Computed values

Task: estimate the DFT-r2SCAN result for hexagonal AlZn$_{4}$Cu$_{2}$Si (space group P-6m2).
Answer: ΔE$_{f}$ 0.07 eV per atom

Task: estimate the DFT-r2SCAN result for tetragonal SnZn$_{2}$SiAs$_{4}$ (space group I-42m) (biaxial ε$_{∥}$ = +0.8%, (001) plane).
Answer: average volume per atom 23.4 Å3/atom